Calculated properties

| formula | case | theory | remark | average distance between the defect Si atom and 3 neighboring O atoms [Å] |
|---|---|---|---|---|
| m-HfO₂ | complex of a calcium substitutional on hafnium and a silicon substitutional on hafnium (Ca_Hf–Si_Hf), C1 geometry, q = -2 | RPBE at r2SCAN's lattice | the structure may be metastable in r2SCAN | 1.662 |